{"formula": "tetragonal FeIr5", "sg": "P4/mmm", "xc": "DFT-r2SCAN", "N_3d(E_F) of Fe in states/(eV·Fe atom)": 0.55, "N_5d(E_F) of Ir in states/(eV·Ir atom)": 0.79}
{"formula": "orthorhombic NbVCo", "sg": "Amm2", "xc": "DFT-r2SCAN", "N_4d(E_F) of Nb in states/(eV·Nb atom)": 0.77, "N_3d(E_F) of V in states/(eV·V atom)": 0.89, "N_3d(E_F) of Co in states/(eV·Co atom)": 0.71}